First-principles data

When Ba2MgSeO6 (Fm-3m) is calculated with HSE06 (remark: doubtful), the calculated widest gap near the Fermi level is 2.647 eV.
We ran HSE06 on a Ge-on-Ga substitution (Ge_Ga) (site 2 of 6) in monoclinic Ga6PSb5 (No. 6) (sublattice concentration 1/12) and found that its density of states within about 0.4 eV of the Fermi level is 0.063 states/eV per atom.
We ran LDA on a N-on-O substitution (N_O) (site 3 of 4) in monoclinic Mg6CdZnO8 (No. 12) (6.25% N doping) and found that its net spin moment of the cell is 1 μB and its largest spin moment on one atom is 0.589 μB.
As measured, bulk Cs2AgF4 (phase not stated) has an optical gap of 2.2 eV (charge-transfer absorption, optical absorption). When a tetragonal Cs2AgF4(100) slab (11.1 Å thick film) is calculated with PBEsol, the calculated band gap is 0.0 eV.